According to HSE06@PBE, In2SeS (No. 156) has a calculated energy gap of 1.16 eV.
At the PET-MAD-S 1.6 (machine-learned potential) level, HgCdSe2 (No. 156) (in the unit cell of HgMgSe2) (remark: without LO-TO splitting) shows a top zone-centre optical mode of 193 1/cm.
At the DFT (PBE) level, Sm2Mn5Si8 (No. 164) shows an a of 3.965 Å and a c-axis length of 16.65 Å.
According to SevenNet-0 (machine-learned potential), NiW3 (No. 225) has an arithmetic mean of the Voigt and Reuss shear moduli of 42.99 GPa, an isotropic Young's modulus in the Voigt–Reuss–Hill (VRH) scheme of 122.9 GPa, a c11 of 303.5 GPa, a c12 of 281.8 GPa, a c44 of 97.24 GPa and a Hill-averaged Poisson ratio of 0.429.
Experiment gives unstrained MnH2O2 (trigonal, P-3m1) an ordered moment of 4.9 μB (for Mn, 4.2 K). According to rev-vdW-DF2, MnH2O2 (P-3m1) (on the lattice of MgH2O2) has a c44 of 30.14 GPa, a largest local magnetic moment (spin contribution) of 4.475 Bohr magnetons and a Hill-averaged Poisson ratio of 0.316.
According to DFT (PBEsol), Co2IrPd2Si5 (No. 99) has an average DOS within approximately ±0.2 eV of the Fermi level of 0.577 states/eV per atom.
According to DFT (PBE), Sr3CoFe2O6 (No. 123) (remark: doubtful) has an average DOS within approximately ±0.4 eV of the Fermi level of 0.564 states/eV per atom.
According to DFT-LDA, LiCo3C (Pm-3m) (no spin) (remark: doubtful: it includes the strain energy of another functional's geometry) has a total energy with respect to the ferromagnetically initialised solution of 13.81 meV per Co atom.